Computed values

PET-MAD-S 1.6 (machine-learned potential) gives ScInYGaN$_4$ (P2/m, #10) (+0.8% uniaxial strain along [100]) an energy relative to the unstrained cell of 0.664 meV/atom and a uniaxial stress, positive in tension of 2.179 GPa. LDA predicts that cubic CdSe (F-43m, #216) (+1% uniaxial strain along [110]) has an energy relative to the unstrained cell of 0.378 meV/atom and a uniaxial stress, positive in tension of 0.489 GPa. MACE-MPA-0 (machine-learned potential) gives Ag7CuNi4Sn4 (Pm) (+1% biaxial strain in the (010) plane) an energy relative to the unstrained cell of 0.869 meV/atom and a mean in-plane stress, positive in tension of 0.802 GPa. PBEsol gives La3NbO7 (Cmcm) (-1.2% biaxial strain in the (001) plane) an energy relative to the unstrained cell of 3.516 meV/atom and a mean in-plane stress, positive in tension of -3.176 GPa. PET-OMat-S (machine-learned potential) gives SrRuO$_3$ (I4/mcm, #140) (+1.5% uniaxial strain along [100], other dimensions held) an energy relative to the unstrained cell of 2.024 meV/atom and a uniaxial stress, positive in tension of 3.385 GPa. Tersoff (force field) gives GeSi$_2$ (I-4m2, #119) (-1% biaxial strain in the (001) plane) an energy relative to the unstrained cell of 1.963 meV/atom and a mean in-plane stress, positive in tension of -1.519 GPa. PBE gives SnSi$_7$C$_8$ (R3m, #160) (-1.5% uniaxial strain along [0001], other dimensions held) an energy relative to the unstrained cell of 4.026 meV/atom and a uniaxial stress, positive in tension of -7.673 GPa. PBEsol predicts that SrC$_2$N$_2$S$_2$ (C2/c, #15) (-2.4% uniaxial strain along [010], other dimensions held) has an energy relative to the unstrained cell of 2.210 meV/atom and a uniaxial stress, positive in tension of -1.248 GPa. PBE+D3(BJ) gives LiAuI4 (P21/c) (+1.5% biaxial strain in the (001) plane, other dimensions held) an energy relative to the unstrained cell of 1.756 meV/atom and a mean in-plane stress, positive in tension of 0.607 GPa. revPBE gives PbSnSTe (R3m, #160) (+2.4% biaxial strain in the (11-20) plane, other dimensions held) an energy relative to the unstrained cell of 6.323 meV/atom and a mean in-plane stress, positive in tension of 1.238 GPa. PET-MAD-S 1.6 (machine-learned potential) gives PbSiGe$_2$ (P3m1, #156) (-0.75% biaxial strain in the (0001) plane) an energy relative to the unstrained cell of 1.075 meV/atom and a mean in-plane stress, positive in tension of -0.871 GPa. PET-MAD-S 1.6 (machine-learned potential) gives Li$_2$Si$_2$O$_5$ (Ccc2, #37) (+3% biaxial strain in the (001) plane, other dimensions held) an energy relative to the unstrained cell of 12.44 meV/atom and a mean in-plane stress, positive in tension of 5.523 GPa. PET-OMat-S (machine-learned potential) predicts that Cd$_5$Al$_3$ (Amm2, #38) (-1.5% biaxial strain in the (001) plane) (remark: doubtful) has an energy relative to the unstrained cell of 2.784 meV/atom and a mean in-plane stress, positive in tension of -1.357 GPa. PET-OMat-S (machine-learned potential) predicts that LaGa$_2$ (P6/mmm, #191) (+1% biaxial strain in the (0001) plane, other dimensions held) has an energy relative to the unstrained cell of 2.445 meV/atom and a mean in-plane stress, positive in tension of 1.620 GPa. rigid-ion Morse (force field) predicts that ZnSnO$_3$ (C2/m, #12) (+1% uniaxial strain along [010]) has an energy relative to the unstrained cell of 0.882 meV/atom and a uniaxial stress, positive in tension of 2.320 GPa. revPBE predicts that w-BN (P6$_3$mc, #186) (-0.8% biaxial strain in the (10-10) plane) has an energy relative to the unstrained cell of 2.517 meV/atom and a mean in-plane stress, positive in tension of -8.482 GPa. SevenNet-0 (machine-learned potential) gives Cu$_2$InAlO$_4$ (C2/m, #12) (+1% biaxial strain in the (001) plane) an energy relative to the unstrained cell of 1.961 meV/atom and a mean in-plane stress, positive in tension of 2.557 GPa. SevenNet-0 (machine-learned potential) predicts that MnFePdNi (P4mm) (+2.25% shear strain between [100] and [001]) has an energy relative to the unstrained cell of 1.085 meV/atom and a shear stress of 1.204 GPa. SevenNet-0+D3(BJ) (machine-learned potential) gives VCr2AlO6 (R3) (+1% biaxial strain in the (0001) plane) (remark: not the ground state) an energy relative to the unstrained cell of 1.707 meV/atom and a mean in-plane stress, positive in tension of 2.749 GPa. PET-OMAD-S (machine-learned potential) predicts that norsethite BaMgC$_2$O$_6$ (R-3m, #166) (+2.25% biaxial strain in the (10-10) plane) has an energy relative to the unstrained cell of 5.070 meV/atom and a mean in-plane stress, positive in tension of 2.853 GPa. PET-OMat-S (machine-learned potential) gives Sc3In2Al3N8 (Cm) (+2.25% biaxial strain in the (010) plane) an energy relative to the unstrained cell of 9.200 meV/atom and a mean in-plane stress, positive in tension of 5.533 GPa. PBEsol gives MgZnO$_2$ (P4/mmm, #123) (-1.5% uniaxial strain along [110]) an energy relative to the unstrained cell of 1.490 meV/atom and a uniaxial stress, positive in tension of -3.244 GPa. PBEsol predicts that InCuGa$_2$O$_4$ (P-6m2, #187) (-0.8% biaxial strain in the (10-10) plane) has an energy relative to the unstrained cell of 1.908 meV/atom and a mean in-plane stress, positive in tension of -3.020 GPa. rev-vdW-DF2 gives MoO$_3$ (Cmcm, #63) (+2.4% shear strain between [100] and [001]) an energy relative to the unstrained cell of 1.733 meV/atom and a shear stress of 1.815 GPa. PET-OMat-S (machine-learned potential) gives TiNiAl (Amm2, #38) (+3% uniaxial strain along [010], other dimensions held) an energy relative to the unstrained cell of 8.736 meV/atom and a uniaxial stress, positive in tension of 6.415 GPa. LDA predicts that Hg$_5$S$_4$Te (I-4m2, #119) (+2% biaxial strain in the (100) plane) has an energy relative to the unstrained cell of 5.486 meV/atom and a mean in-plane stress, positive in tension of 1.698 GPa. Buckingham (force field) gives TiO$_2$ (Pnma, #62) (+1.5% biaxial strain in the (010) plane) (remark: doubtful: it relaxed to a cell whose proportions differ from the given one's by over 8%) an energy relative to the unstrained cell of 5.484 meV/atom and a mean in-plane stress, positive in tension of 3.265 GPa. revPBE+D3(BJ) gives Cu2ZnSnS4 (I-4) (+4.5% uniaxial strain along [100]) an energy relative to the unstrained cell of 6.485 meV/atom and a uniaxial stress, positive in tension of 2.016 GPa. GFN1-xTB (tight binding) gives a free-standing 2D crystal of MoSSe (+3.6% uniaxial strain along a shortest lattice vector, other dimensions held) an energy relative to the unstrained cell of 9.585 meV/atom and a uniaxial stress, positive in tension of 2.563 N/m. PET-OMAD-S+D3(BJ) (machine-learned potential) predicts that Al6ScInN8 (R-3m) (-1% biaxial strain in the (0001) plane) has an energy relative to the unstrained cell of 3.442 meV/atom and a mean in-plane stress, positive in tension of -6.264 GPa. SevenNet-l3i5 (machine-learned potential) predicts that a free-standing 2D crystal of WSe$_2$ (+2% biaxial strain in its plane) has an energy relative to the unstrained cell of 10.86 meV/atom and a mean in-plane stress, positive in tension of 2.621 N/m. MACE-MPA-0 (machine-learned potential) gives HfWO4 (Pc) (+1% biaxial strain in the (001) plane) an energy relative to the unstrained cell of 1.994 meV/atom and a mean in-plane stress, positive in tension of 2.777 GPa.